Computed values

At the HSE06 level, a Ge dopant on a Bi site in Ba2SrNBi (#10) (substituted fraction x = 1/6) (remark: doubtful: it includes the strain energy of another functional's geometry) shows a ΔE_sub of 2.3 eV.
At the HSE06 level, a Sn dopant on a Zr site (next to 2 C and 4 N) in HfZrCN (#99) (substituted fraction x = 1/12) shows a ΔE_sub of 6.3 eV.
At the r2SCAN+SOC level, a Nb dopant on a Zr site in ordered Zr0.5Ti0.5Au3 (#12) (substituted fraction x = 1/4) (remark: doubtful: it includes the strain energy of another functional's geometry) shows a ΔE_sub of 1.7 eV.
According to optB88-vdW, Sn substituting for Nb in TiTa4NbC6 (Pmm2) (1 in 4) (remark: doubtful: it includes the strain energy of another functional's geometry) has a ΔE_sub of 6.4 eV.
At the optPBE-vdW level, a Cu dopant on an Ag site in Mg2AgInSe4 (#8) (substituted fraction x = 1/4) (remark: doubtful: it includes the strain energy of another functional's geometry) shows a ΔE_sub of -0.1 eV.
According to PBEsol, a Sn dopant on a Fe site in FePt3 (#123) (substituted fraction x = 1/8) has a ΔE_sub of -0.6 eV.
At the vdW-DF-cx level, a N dopant on an O site (next to 1 Fe and 1 Mn) in Sr3MnFeO7 (#107) (substituted fraction x = 1/28) (remark: doubtful: it includes the strain energy of another functional's geometry) shows a ΔE_sub of 3.9 eV.
At the r2SCAN level, a S dopant on an As site (site 1 of 2) in ordered Ga0.5Al0.5As0.75Sb0.25 (#35) (substituted fraction x = 1/12) shows a ΔE_sub of 0.3 eV.
According to r2SCAN, Na substituting for Rb in RbKPtTe2 (Imm2) (1 in 8) has a ΔE_sub of 0.5 eV.
At the HSE06 level, an Ag dopant on a W site in MoPt2-type WPt2 (substituted fraction x = 1/9) (remark: doubtful) shows a ΔE_sub of 1.9 eV.
At the r2SCAN level, an Er dopant on an In site in InP (substituted fraction x = 1/16) (remark: doubtful) shows a ΔE_sub of -0.8 eV.
According to r2SCAN+rVV10, a Fe dopant on an Ir site in Ca2RuIrSn4 (#38) (substituted fraction x = 1/4) (remark: doubtful: it includes the strain energy of another functional's geometry) has a ΔE_sub of 1.6 eV.